crystal	system	functional	remark	A<sub>iso</sub>(⁶⁹Ga) [MHz]	dipolar hyperfine coupling T(⁶⁹Ga) (A∥ = A<sub>iso</sub> + 2T) [MHz]
hexagonal GaN	Fe–Li complex (Fe<sub>Ga</sub>–Li<sub>i</sub>), charge 0, spin 2, about Cs symmetry, nucleus: Ga with 4 N at 1.91 to 1.96 Å, 3.06 Å from the atom with the most spin, mean of 2 alike	DFT-HSE06	the isotropic part lacks core polarization	9.43	0.72